First-principles data

Formula	Symmetry	Case	Functional	Remark	Result
orthorhombic Mg₂Pd₅Cd	Pbam, no. 55	-	r²SCAN	-	theoretical band gap 0.0 eV
monoclinic YNb₃O₉	C2/c, no. 15	-	r²SCAN	-	energy of the cheapest swap of two unlike atoms 1.69 eV
takedaite (tricalcium diborate)	-	-	HSE06	-	theoretical least direct gap 6.76 eV
monoclinic Ba₂NdV₃O₁₁	P2₁/c, no. 14	-	HSE06	4f moments left out	net magnetic moment 0.0 μB per atom
trigonal CaBi₂O₆	P3̄1m, no. 162	-	HSE06	-	theoretical band gap 2.8 eV
rhombohedral Fe₈Co₂Si	R3̄m, no. 166	-	r²SCAN	-	mean surface energy of the equilibrium shape 2.55 J/m²; flatness of the equilibrium shape 1; elongation of the equilibrium shape 1; sphericity of the equilibrium shape 0.96; formation energy of a 5 nm particle 0.065 eV per atom
triclinic Zn₈GeSi₇Sb₄As₁₂	P1, no. 1	-	r2SCANh	-	volume 23 Å³ per atom
hexagonal V₄SiC₂	P6₃/mmc, no. 194	-	r²SCAN	-	density 5.47 g/cm³; energy above competing phases 141 meV/atom; cohesive energy 6.04 eV/atom; states at Fermi level 0.66 per eV per atom
monoclinic Ca₃SiO₄Cl₂	P2₁/c, no. 14	(100) surface	r²SCAN	-	ionization potential 6.5 eV
Pd3S	Cmcm	-	r2SCAN+rVV10	-	net magnetic moment 0.0 μB per atom
orthorhombic SrNi₅P₂	Immm, no. 71	(103) surface	r²SCAN	-	surface energy 1.2 J/m²
monoclinic LiSrB₃S₆	Cc, no. 9	-	the study of doping limits (r2SCAN+rVV10, against HSE06's band edges)	-	n-type doping limit below the conduction-band bottom 1.01 eV; p-type doping limit above the valence-band top 1.15 eV
rhombohedral DySiO	R3̄m, no. 166	-	r²SCAN	4f moments left out	net magnetic moment 0.0 μB per atom
rhombohedral Ba₃(AsO₄)₂ (barium orthoarsenate)	R3̄m, no. 166	-	an optimally tuned hybrid (PBE-based, with a spin-orbit correction)	-	theoretical excess of the least direct gap over the band gap, by the optimally tuned hybrid 0.22 eV
tetragonal HfCuSiAs	P4/nmm, no. 129	-	r²SCAN	-	formation energy -0.6 eV per atom
triclinic MgZnNiMnTi₄O₁₂	P1, no. 1	-	r2SCAN+U	-	largest atomic moment 4.11 μB; magnetisation 0.00 T; lead of parallel spins over the best other order -2 meV per magnetic atom